Simulation summary

At the DD-PBE0 on HSE06 geometries level, Ir incorporated on the Ga sublattice (Ir_Ga) in GaAs (gallium monoarsenide) (charge +1, spin 1/2, about C3v symmetry) (remark: sensitive to the k-mesh) shows a net spin on all the As atoms of 0.39 electrons, a net spin on all the Ga atoms of 0.22 electrons and a net spin on all the Ir atoms of 0.39 electrons.